Simulation summary

Task: estimate the PBEsol result for a 5-atom Bi cluster on W(110), with half a layer of O in threefold hollows (2×1) (lowest form found, unreacted with the surface) (remark: the same calculation in r2SCAN+rVV10 missed its lab check; a larger cell may hold a lower, longer shape; the flat form isn't level).
Answer: reaction energy for cluster(N) → cluster(N−1) + isolated adatom, all adsorbed -0.09 eV

Q: What does PBEsol give for a 5-atom Nb cluster on bare GaAs(110) (lowest form found, unreacted with the surface) (remark: the same calculation in r2SCAN+rVV10 missed its lab check; an atom lies within the surface; a much lower form counts as reacted only by a slightly stretched bond; a larger cell may hold a lower, longer shape; rests on an intact structure that is metastable against reacting with the surface)?
A: The reaction energy for cluster(N) → cluster(N−1) + isolated adatom, all adsorbed is 2.16 eV.

Task: estimate the r2SCAN+rVV10 result for a supported 4-atom Fe cluster on hydroxylated m-HfO2(-111) bearing 2.3 terminal and 2.3 bridging OH groups per square nanometre (lowest total energy among the structures sampled, no cluster-surface reaction) (remark: this method missed its lab check; may include a change of the surface itself; rests on an intact structure that is metastable against reacting with the surface).
Answer: reaction energy for cluster(N) → cluster(N−1) + isolated adatom, all adsorbed 0.99 eV

Task: estimate the PBEsol result for a 4-atom Cu cluster on bare Ge(100), with buckled dimers (p(2×2)) (lowest form found, unreacted with the surface) (remark: the same calculation in r2SCAN+rVV10 missed its lab check; an atom lies within the surface; may include a change of the surface itself; includes the cost of raising sunken adatoms to the surface; includes a change of depth between the clusters).
Answer: reaction energy for cluster(N) → cluster(N−1) + isolated adatom, all adsorbed -0.46 eV